We ran r2SCAN on an O atom (bonded to 1 Ga and 2 Zn; 2.65 Å from the defect) at interstitial H (charge -1; as a hydroxyl; nearest metals Zn at 2.4 Å, Zn at 2.5 Å, Ga at 2.5 Å, Ga at 2.8 Å and In at 3.2 Å) in In-Ga-Zn oxide (amorphous, 1:1:4 metal atomic ratio) (remark: such values missed their lab check; a learned potential made the glass; it may ionize in a larger cell; metals trap two of the electrons, and in HSE06 such forms are almost never as stable as charge +1; includes a lasting rearrangement of the glass) and found that its ¹⁷O C_Q is -3.75 MHz and its electric-field-gradient (EFG) asymmetry η is 0.73.
We ran HSE06 at r2SCAN's lattice on a nitrogen dopant on an oxygen site complexed with fluorine at an interstitial site in alpha-quartz silica (P3_221, no. 154) (charge 0, C1 symmetry, local vibrational mode: the only one, shared by the defect's N and F, in a phonon gap) (remark: its lab check passed, but had no case like this) and found that its harmonic vibrational frequency is 1059 cm⁻¹.
When Er on Si's site in beta-Si3N4 (P63/m) (charge -1, no free-carrier scattering, 1e20 defects/cm³, averaged over directions) is calculated with r2SCAN + T-matrix and Boltzmann transport (remark: this method missed its lab check on dopants that give free carriers; the defect's scattering is probably a little low; this method makes the pure crystal's conductivity far too high; a defect's relative effect may be much too large), the drop in κ_lat at T = 300 K is 76 %.
We ran r2SCAN on Ge segregated at the Σ5 (310)[001] symmetric tilt grain boundary in fcc Cu (on a Cu site at a distance of 2.1 Å from the grain boundary plane, 1 solute atom per 0.81 nm² of boundary) (remark: this method missed its lab check) and found that its segregation energy relative to a substitutional site in bulk Cu (negative = favorable segregation) is -0.12 eV.
We ran ωB97M-V//ωB97X-D3(BJ) on the gas-phase dissociative ionization e⁻ + GaBr3(NHMe2) → GaBr3⁺ + HNMe2 + 2 e⁻ (remark: not checked against measurements) and found that its thermodynamic threshold energy at 0 K is 11.92 eV.
When F on O's site in amorphous Ga-Zn oxide (Ga:Zn = 5:1) (at an O site originally bonded to Ga at 1.81 Å, Ga at 1.87 Å, Ga at 1.96 Å) is calculated with HSE06 (remark: a learned potential made the glass; not checked against measurements; one site in one model), the O vacancy filling energy relative to ½F2 (q = 0 empty, q = +1 filled, E_F at the CBM, negative if exothermic) is -3.54 eV and the O vacancy filling energy relative to ½F2 (q = +2 empty, q = +1 filled, E_F at the CBM, negative if exothermic) is -5.24 eV.
We ran optB88-vdW//rev-vdW-DF2 on the reaction 9 NiSi2(s) + Ni(tmeda)Cl2(g) → 1/2 Si3N4(s) + 10 NiSi(s) + 6 SiC(s) + 1/2 SiCl4(g) + 8 H2(g) (tmeda: tetramethylethylenediamine) (remark: this method missed its lab check, putting depositions too far uphill) and found that its electronic contribution to the reaction energy is -8.16 eV, its reaction free energy at 200 °C with each gas at 1 bar is -13.84 eV, its reaction free energy at 300 °C with each gas at 1 bar is -14.64 eV and its reaction free energy at 400 °C with each gas at 1 bar is -15.46 eV.
We ran r2SCAN+rVV10 on the reaction MoCl5 → MoCl4* + Cl* (dissociative adsorption) on bare Rh(111) surface (slab model with a 0.99 nm² lateral cell) (remark: not checked against measurements; r2SCAN+rVV10's magnetism here may be an artefact) and found that its energy of adsorption before reaction, with negative values for bound states is -5.09 eV, its energy change on going from the separated reactants to the product is -5.28 eV and its product energy referenced to the separated reactants, at the energetically preferred site found is -5.44 eV.
We ran r2SCAN + a wind-force scattering model on the migration of a substitutional Zn impurity atom into a neighboring V_Mo in Mo (molybdenum) (Im-3m, no. 229) (jump vector (0.5, 0.5, 0.5) in fractional coordinates, jump length 2.73 Å) (remark: this method missed its lab check; the calculated sign isn't robust; its sign is often wrong in transition metals) and found that its electromigration wind-force coefficient K, Z*_wind × ρ, with j parallel to the jump vector (negative = force in the direction of electron flow) is 9 uOhm cm.
We ran r2SCAN+rVV10 on an O atom (bonded to 2 C) of gaseous diethyl ether (Et2O) (isolated, in vacuum) and found that its d_O-C is 1.41 angstrom.
We ran r2SCAN+rVV10//rev-vdW-DF2 on CH2CHCCH adsorbed on Al-terminated θ-CuAl2(001) (remark: the same calculation in rev-vdW-DF2 missed its lab check) and found that its adsorption energy, with more negative values meaning stronger binding is -2.81 eV and its E_form using CH4 gas and H2 gas as references is 4.82 eV.
We ran RPBE on TiN (titanium nitride) (Fm-3m, no. 225) (uniaxial tension along [111] superimposed on a constant hydrostatic pressure of 8 GPa, other stress components relaxed, stress and strain relative to the hydrostatic state) (remark: not checked against measurements; in r2SCAN an instability sets in before the peak) and found that its ideal tensile strength σ_ideal at the first Cauchy stress maximum is 107.5 GPa and its engineering strain corresponding to the ideal tensile strength is 42.5 %.
We ran RPBE on InP (indium phosphide) (F-43m, no. 216) ((100) equi-biaxial tensile straining with free Poisson relaxation perpendicular to the plane) (remark: not checked against measurements) and found that its theoretical biaxial strength at the first true-stress peak is 9.67 GPa and its engineering strain at the ideal biaxial strength is 22 %.
We ran ωB97X-D3(BJ) on gaseous Mo(PF3)4⁺ (doublet, cation of: tetrakis(trifluorophosphine)molybdenum) and found that its zero-point vibrational energy is 1.203 eV.
We ran optB88-vdW//r2SCAN+rVV10 on (cyclopentadienyl)tris(dimethylamido)hafnium adsorbed on a full inhibitor layer of hexanethiol (bound by HexSH + OH* → C6H13S* + H2O; 4.2 per nm²) on amorphous HfO2 with 6.7 OH per nm² (1.19 nm² cell) (remark: not checked against measurements; one patch of a glass that a learned potential made) and found that its molecular adsorption energy (negative if bound) is -0.97 eV.
When the reaction AlHCl2* → AlHCl* + Cl* on W(110) is calculated with optB88-vdW//rev-vdW-DF2 (remark: the same calculation in rev-vdW-DF2 missed its lab check), the barrier height from the adsorbed reactant to the transition state is 0.02 eV and the apparent activation energy relative to the gas-phase reactant is -2.85 eV.